Computed values

Formula & Case & Theory & Remark & Result \\
\hline
aqueous-phase scission of the silicon–oxygen bond in Si(OH)F$_2$-OSi(OH)$_3$ (a molecular model for SiO$_2$) by the HF$_2$⁻ ion & 3 additional explicit water molecules, 1 M etchant, associative mechanism & ωB97M-V/C-PCM//B3LYP-D4 & this method missed its lab check & Gibbs energy of the reactant complex relative to the separated reactants (25 °C) -8.5 kJ/mol; Gibbs energy of the first transition state relative to the separated reactants (Si-F forms and H transfer, 25 °C) 8.5 kJ/mol; Gibbs energy of the first intermediate relative to the separated reactants (adduct, 25 °C) -20.6 kJ/mol; Gibbs energy of the second transition state relative to the separated reactants (Si-F forms and H transfer, 25 °C) 24.3 kJ/mol; Gibbs energy of the second intermediate relative to the separated reactants (adduct, 25 °C) 14.1 kJ/mol; Gibbs energy of the third intermediate relative to the separated reactants (adduct, 25 °C) -8.4 kJ/mol \\
aqueous cleavage of the Ge-H bond of GeH(GeH3)2-H (a cluster model of germanium) by HF with acetic acid & adduct-free direct pathway, 1 M etchant as a preformed complex, 3 added explicit waters & r²SCAN-D4/SMD//B3LYP-D4 & this method missed its lab check & Gibbs energy of the reactant complex relative to the separated reactants (25 °C) 23.2 kJ/mol; Gibbs energy of the transition state relative to the separated reactants (Ge-F forms, Ge-H breaks and 5 H transfers, 25 °C) 118.6 kJ/mol; Gibbs energy of the product complex relative to the separated reactants (25 °C) 19.5 kJ/mol \\
the aqueous cleavage of the Si-O bond of Si(OH)2-O in the ring Si(OH)2O(SiH2O)3 (a cluster model of SiO2) by HF2⁻ & 3 further explicit waters, etchant at 1 mol/L, associative path & ωB97M-V/C-PCM//B3LYP-D4 & this method missed its lab check & Gibbs energy of the reactant complex relative to the separated reactants (25 °C) 12.5 kJ/mol; Gibbs energy of the first transition state relative to the separated reactants (Si-F forms, 25 °C) 36.8 kJ/mol; Gibbs energy of the intermediate relative to the separated reactants (adduct, 25 °C) 25.6 kJ/mol; Gibbs energy of the second transition state relative to the separated reactants (Si-O breaks and H transfer, 25 °C) 43.7 kJ/mol; Gibbs energy of the product complex relative to the separated reactants (25 °C) 17.1 kJ/mol \\
the aqueous cleavage of the Si-N bond of SiH3-NHSiH3 (a cluster model of hydrogen-rich nitride or polysilazane) by water (helped by H3PO4) & 3 further explicit waters, etchant at 1 mol/L, associative path & PBE0-D3(BJ)/SMD//B3LYP-D4 & this method missed its lab check & Gibbs energy of the reactant complex relative to the separated reactants (25 °C) 28.2 kJ/mol; Gibbs energy of the first transition state relative to the separated reactants (Si-O forms, 25 °C) 51.7 kJ/mol; Gibbs energy of the intermediate relative to the separated reactants (adduct, 25 °C) 26.3 kJ/mol; Gibbs energy of the product complex relative to the separated reactants (25 °C) -21.0 kJ/mol \\
Si–Si bond rupture in aqueous medium with F⁻ as the etching species (silicon represented by the cluster Si(SiH$_3$)$_2$(OH)–SiH$_3$) & no further explicit waters, etchant at 1 mol/L, associative path & ωB97M-V/C-PCM//B3LYP-D4 & this method missed its lab check; with so few waters the separated reactants lie too high, so the etchant seems too reactive & Gibbs energy of the reactant complex relative to the separated reactants (25 °C) -37.5 kJ/mol; Gibbs energy of the first transition state relative to the separated reactants (Si-F forms, 25 °C) -16.4 kJ/mol; Gibbs energy of the first intermediate relative to the separated reactants (adduct, 25 °C) -47.7 kJ/mol; Gibbs energy of the second transition state relative to the separated reactants (Si-Si breaks, 25 °C) -20.9 kJ/mol; Gibbs energy of the second intermediate relative to the separated reactants (with the bond broken and a new group on the center, 25 °C) -31.2 kJ/mol; Gibbs energy of the third transition state relative to the separated reactants (H transfer, 25 °C) -26.4 kJ/mol \\
SiGe cluster model GeH(SiH$_3$)$_2$-H undergoing Ge-H oxidation by aqueous HO$_2$⁻ & 3 further explicit waters, etchant at 1 mol/L & r²SCAN-D4/SMD//B3LYP-D4 & this method missed its lab check & Gibbs energy of the reactant complex relative to the separated reactants (25 °C) 19.5 kJ/mol; Gibbs energy of the product complex relative to the separated reactants (25 °C) -332.8 kJ/mol \\
Si–O bond cleavage in Si(OH)$_3$-OGe(OH)$_3$ (a cluster model of SiGe oxide) by aqueous OH⁻ & 3 additional explicit water molecules, 1 M etchant, associative mechanism & LC-ωPBE-D3(BJ)/SMD//B3LYP-D4 & this method missed its lab check & Gibbs energy of the reactant complex relative to the separated reactants (25 °C) -19.4 kJ/mol; Gibbs energy of the first transition state relative to the separated reactants (Si-O forms and H transfer, 25 °C) 27.9 kJ/mol; Gibbs energy of the intermediate relative to the separated reactants (adduct, 25 °C) 0.2 kJ/mol; Gibbs energy of the second transition state relative to the separated reactants (Si-O breaks, 25 °C) 24.1 kJ/mol; Gibbs energy of the product complex relative to the separated reactants (25 °C) -13.3 kJ/mol \\
aqueous-phase Si–N bond cleavage by H2O in the silicon nitride model cluster Si(NHSiH$_3$)(NH$_2$)$_2$-NH$_2$ & neat H₂O, associative path, 3 added explicit H₂O & ωB97M-V/C-PCM//B3LYP-D4 & this method missed its lab check & Gibbs energy of the reactant complex relative to the separated reactants (25 °C) 21.6 kJ/mol; Gibbs energy of the first transition state relative to the separated reactants (Si-O forms, 25 °C) 81.0 kJ/mol; Gibbs energy of the first intermediate relative to the separated reactants (adduct, 25 °C) 4.3 kJ/mol; Gibbs energy of the second transition state relative to the separated reactants (H transfer, 25 °C) 26.9 kJ/mol; Gibbs energy of the second intermediate relative to the separated reactants (adduct, 25 °C) 11.2 kJ/mol; Gibbs energy of the third intermediate relative to the separated reactants (adduct, 25 °C) -2.4 kJ/mol \\
hydrolytic cleavage of the Si–O bond in aqueous Si(CH$_3$)$_3$-OCH$_2$CH$_3$ & neat H₂O, direct path not via an adduct, 3 added explicit H₂O & r²SCAN-D4/SMD//B3LYP-D4 & this method missed its lab check & Gibbs energy of the reactant complex relative to the separated reactants (25 °C) 16.1 kJ/mol; Gibbs energy of the transition state relative to the separated reactants (Si-O forms, Si-O breaks and 4 H transfers, 25 °C) 133.3 kJ/mol; Gibbs energy of the product complex relative to the separated reactants (25 °C) 9.6 kJ/mol \\
Si-N bond breaking by acid hydrolysis (H$_3$O⁺ in water, Si3N4 cluster model Si(NH$_2$)F$_2$-N(SiH$_3$)$_2$) & 3 additional explicit water molecules, 1 M etchant, associative mechanism & r²SCAN-D4/SMD//B3LYP-D4 & this method missed its lab check & Gibbs energy of the reactant complex relative to the separated reactants (25 °C) 26.7 kJ/mol; Gibbs energy of the first transition state relative to the separated reactants (Si-O forms, 25 °C) 37.1 kJ/mol; Gibbs energy of the first intermediate relative to the separated reactants (adduct, 25 °C) -9.3 kJ/mol; Gibbs energy of the second intermediate relative to the separated reactants (adduct, 25 °C) -7.6 kJ/mol; Gibbs energy of the third transition state relative to the separated reactants (H transfer, 25 °C) 7.9 kJ/mol; Gibbs energy of the third intermediate relative to the separated reactants (adduct, 25 °C) -12.3 kJ/mol \\
Si-Cl cleavage by HF(aq) in SiCl(OH)$_2$-Cl & 3 additional explicit water molecules, 1 M etchant, associative mechanism & r²SCAN-D4/SMD//B3LYP-D4 & this method missed its lab check & Gibbs energy of the reactant complex relative to the separated reactants (25 °C) 9.2 kJ/mol; Gibbs energy of the first transition state relative to the separated reactants (Si-F forms and 2 H transfers, 25 °C) 41.2 kJ/mol; Gibbs energy of the intermediate relative to the separated reactants (adduct, 25 °C) -7.8 kJ/mol; Gibbs energy of the second transition state relative to the separated reactants (Si-Cl breaks, 25 °C) -4.9 kJ/mol; Gibbs energy of the product complex relative to the separated reactants (25 °C) -43.7 kJ/mol \\
H$_3$PO$_4$-aided Si-O hydrolysis step in aqueous etching of Ti silicate (cluster model Si(OH)$_3$-OTi(OH)$_3$) & 3 additional explicit water molecules, 1 M etchant, associative mechanism & ωB97M-V/C-PCM//B3LYP-D4 & this method missed its lab check; includes the metal's uptake of water; the metal may hold too few waters; forms with a further bridge, which can be much lower, were left out & Gibbs energy of the reactant complex relative to the separated reactants (25 °C) 13.6 kJ/mol; Gibbs energy of the first intermediate relative to the separated reactants (adduct, 25 °C) 61.2 kJ/mol; Gibbs energy of the second transition state relative to the separated reactants (H transfer, 25 °C) 101.4 kJ/mol; Gibbs energy of the second intermediate relative to the separated reactants (adduct, 25 °C) 94.4 kJ/mol; Gibbs energy of the third transition state relative to the separated reactants (Si-O breaks and H transfer, 25 °C) 95.1 kJ/mol; Gibbs energy of the product complex relative to the separated reactants (25 °C) 46.2 kJ/mol \\
Si-Si bond cleavage by aqueous HF in the SiH(GeH$_3$)(SiH$_3$)-SiH$_3$ cluster model of SiGe & 3 additional explicit water molecules, 1 M etchant, associative mechanism & PBE0-D3(BJ)/SMD//B3LYP-D4 & this method missed its lab check & Gibbs energy of the reactant complex relative to the separated reactants (25 °C) 28.8 kJ/mol; Gibbs energy of the intermediate relative to the separated reactants (adduct, 25 °C) 84.5 kJ/mol; Gibbs energy of the second transition state relative to the separated reactants (Si-Si breaks and H transfer, 25 °C) 127.0 kJ/mol; Gibbs energy of the product complex relative to the separated reactants (25 °C) -7.4 kJ/mol \\
aqueous reaction Si(NHSiH$_3$)$_2$(OH)-NHSiH$_3$ + OH⁻ (Si–N scission, SiN_x cluster model) & 3 additional explicit water molecules, 1 M etchant, associative mechanism & DLPNO-CCSD(T)/CBS//B3LYP-D4 plus ωB97M-V/SMD solvation & this method missed its lab check & Gibbs energy of the reactant complex relative to the separated reactants (25 °C) -8.9 kJ/mol; Gibbs energy of the first transition state relative to the separated reactants (Si-O forms, 25 °C) 52.4 kJ/mol; Gibbs energy of the first intermediate relative to the separated reactants (adduct, 25 °C) 21.2 kJ/mol; Gibbs energy of the second transition state relative to the separated reactants (H transfer, 25 °C) 53.4 kJ/mol; Gibbs energy of the second intermediate relative to the separated reactants (adduct, 25 °C) 54.5 kJ/mol; Gibbs energy of the product complex relative to the separated reactants (25 °C) -36.0 kJ/mol \\
the aqueous oxidation of the Ge-Ge bond of GeH2(OH)-GeH3 (a cluster model of germanium) by HO2⁻ & 3 further explicit waters, etchant at 1 mol/L, one-step oxidation & LC-ωPBE-D3(BJ)/SMD//B3LYP-D4 & this method missed its lab check & Gibbs energy of the reactant complex relative to the separated reactants (25 °C) 14.2 kJ/mol; Gibbs energy of the transition state relative to the separated reactants (2 Ge-O bonds form, Ge-Ge breaks, O-O breaks and H transfer, 25 °C) 112.2 kJ/mol; Gibbs energy of the product complex relative to the separated reactants (25 °C) -348.3 kJ/mol \\
aqueous cleavage of the Sn-O bond of Sn(OH)3-OGa(OH)2(H2O) (a cluster model of an oxide of In, Ga, Zn or Sn, such as IGZO or ITO) by OH⁻ & with 3 extra water molecules treated explicitly, 1 mol L⁻¹ etchant, via hydrolysis & LC-ωPBE-D3(BJ)/SMD//B3LYP-D4 & this method missed its lab check; includes the metal's uptake of water; the metal may hold too few waters; forms with a further bridge, which can be much lower, were left out & Gibbs energy of the reactant complex relative to the separated reactants (25 °C) -110.1 kJ/mol; Gibbs energy of the transition state relative to the separated reactants (Sn-O breaks, 25 °C) -64.0 kJ/mol; Gibbs energy of the product complex relative to the separated reactants (25 °C) -92.6 kJ/mol \\
attack of H$_3$PO$_4$(aq) that breaks the Si–N bond of SiF$_3$-N(SiH$_3$)$_2$ (a cluster representing silicon nitride) & 3 additional explicit water molecules, 1 M etchant, associative mechanism & PBE0-D3(BJ)/SMD//B3LYP-D4 & this method missed its lab check & Gibbs energy of the reactant complex relative to the separated reactants (25 °C) 30.2 kJ/mol; Gibbs energy of the first transition state relative to the separated reactants (Si-O forms, 25 °C) 30.9 kJ/mol; Gibbs energy of the first intermediate relative to the separated reactants (adduct, 25 °C) 12.0 kJ/mol; Gibbs energy of the second transition state relative to the separated reactants (H transfer, 25 °C) 37.8 kJ/mol; Gibbs energy of the second intermediate relative to the separated reactants (adduct, 25 °C) 15.6 kJ/mol; Gibbs energy of the third transition state relative to the separated reactants (Si-N breaks, 25 °C) 30.0 kJ/mol \\
aqueous cleavage of the Si-C bond of SiF-CH2 at a corner of the cage Si4(CH2)6, whose other corners bear H (a cluster model of SiC) by F⁻ & 3 additional explicit water molecules, 1 M etchant, associative mechanism & ωB97M-V/SMD//B3LYP-D4 & this method missed its lab check & Gibbs energy of the reactant complex relative to the separated reactants (25 °C) 35.8 kJ/mol; Gibbs energy of the first transition state relative to the separated reactants (Si-F forms, 25 °C) 95.0 kJ/mol; Gibbs energy of the intermediate relative to the separated reactants (adduct, 25 °C) 90.5 kJ/mol; Gibbs energy of the second transition state relative to the separated reactants (Si-C breaks and 2 H transfers, 25 °C) 164.7 kJ/mol; Gibbs energy of the product complex relative to the separated reactants (25 °C) -28.7 kJ/mol \\
HF-facilitated reaction of water with SiCl$_3$-Cl that breaks the Si–Cl bond in aqueous solution & 3 additional explicit water molecules, 1 M etchant, associative mechanism & r²SCAN-D4/SMD//B3LYP-D4 & this method missed its lab check & Gibbs energy of the reactant complex relative to the separated reactants (25 °C) 35.3 kJ/mol; Gibbs energy of the first transition state relative to the separated reactants (Si-F forms and H transfer, 25 °C) 51.1 kJ/mol; Gibbs energy of the first intermediate relative to the separated reactants (adduct, 25 °C) -3.5 kJ/mol; Gibbs energy of the second transition state relative to the separated reactants (Si-O forms, 25 °C) 17.2 kJ/mol; Gibbs energy of the second intermediate relative to the separated reactants (adduct, 25 °C) -4.4 kJ/mol; Gibbs energy of the third transition state relative to the separated reactants (Si-F breaks and 2 H transfers, 25 °C) 51.5 kJ/mol \\
the aqueous cleavage of the In-N bond of In(OH)2(H2O)-NH2 (a cluster model of InN) by HF & 3 further explicit waters, etchant at 1 mol/L, a path on which the metal first binds the new group & ωB97M-V/SMD//B3LYP-D4 & this method missed its lab check; includes the metal's uptake of water; the metal may hold too few waters & Gibbs energy of the reactant complex relative to the separated reactants (25 °C) -32.6 kJ/mol; Gibbs energy of the first transition state relative to the separated reactants (In-F forms, 25 °C) -9.7 kJ/mol; Gibbs energy of the intermediate relative to the separated reactants (with the bond whole and a new group other than water on the metal, 25 °C) -41.5 kJ/mol; Gibbs energy of the second transition state relative to the separated reactants (In-N breaks, 25 °C) 8.2 kJ/mol; Gibbs energy of the product complex relative to the separated reactants (25 °C) -8.4 kJ/mol \\
Ge–Sn bond oxidation in GeF$_3$-SnH$_3$ (GeSn model cluster) by aqueous HO$_2$⁻ & 3 further explicit waters, etchant at 1 mol/L & r²SCAN-D4/SMD//B3LYP-D4 & this method missed its lab check & Gibbs energy of the reactant complex relative to the separated reactants (25 °C) 58.6 kJ/mol; Gibbs energy of the product complex relative to the separated reactants (25 °C) -416.8 kJ/mol \\
breaking of the Si-O bond of SiF$_2$-O by H$_3$PO$_4$ under aqueous conditions in strained SiO$_2$ modeled as the cyclic cluster SiF$_2$O(SiH$_2$O)$_2$ & 3 additional explicit water molecules, 1 M etchant, associative mechanism & LC-ωPBE-D3(BJ)/SMD//B3LYP-D4 & this method missed its lab check & Gibbs energy of the reactant complex relative to the separated reactants (25 °C) 25.8 kJ/mol; Gibbs energy of the first intermediate relative to the separated reactants (adduct, 25 °C) 33.6 kJ/mol; Gibbs energy of the second transition state relative to the separated reactants (H transfer, 25 °C) 40.5 kJ/mol; Gibbs energy of the second intermediate relative to the separated reactants (adduct, 25 °C) 42.3 kJ/mol; Gibbs energy of the third transition state relative to the separated reactants (Si-O breaks, 25 °C) 46.5 kJ/mol; Gibbs energy of the product complex relative to the separated reactants (25 °C) 10.7 kJ/mol \\
the aqueous cleavage of the Si-O bond of Si(OH)3-OPO(OH)2 (a cluster model of phosphosilicate glass) by water (helped by H3PO4) & 3 further explicit waters, etchant at 1 mol/L, associative path & LC-ωPBE-D3(BJ)/SMD//B3LYP-D4 & this method missed its lab check & Gibbs energy of the reactant complex relative to the separated reactants (25 °C) -13.1 kJ/mol; Gibbs energy of the first transition state relative to the separated reactants (Si-O forms, 25 °C) 34.1 kJ/mol; Gibbs energy of the first intermediate relative to the separated reactants (adduct, 25 °C) 16.6 kJ/mol; Gibbs energy of the second intermediate relative to the separated reactants (adduct, 25 °C) 26.4 kJ/mol; Gibbs energy of the third transition state relative to the separated reactants (Si-O breaks, 25 °C) 31.3 kJ/mol; Gibbs energy of the product complex relative to the separated reactants (25 °C) 1.0 kJ/mol \\
aqueous cleavage of the Ti-N bond of Ti(OOH)(OH)2-NHTi(OH)3 (a cluster model of titanium nitride in peroxide) by HO2⁻ (keeping its O-O bond) & microsolvated by 3 extra waters, 1 mol/L etchant, metal binds the entering ligand first & ωB97M-V/SMD//B3LYP-D4 & this method missed its lab check; includes the metal's uptake of water; the metal may hold too few waters; forms with a further bridge, which can be much lower, were left out & Gibbs energy of the reactant complex relative to the separated reactants (25 °C) -41.4 kJ/mol; Gibbs energy of the first intermediate relative to the separated reactants (with the bond whole and a new group other than water on the metal, 25 °C) -37.7 kJ/mol; Gibbs energy of the second transition state relative to the separated reactants (2 H transfers, 25 °C) -12.5 kJ/mol; Gibbs energy of the second intermediate relative to the separated reactants (with the bond whole and a new group other than water on the metal, 25 °C) -52.4 kJ/mol; Gibbs energy of the third transition state relative to the separated reactants (Ti-O forms and H transfer, 25 °C) -41.2 kJ/mol; Gibbs energy of the third intermediate relative to the separated reactants (with the bond whole and a new group other than water on the metal, 25 °C) -69.2 kJ/mol \\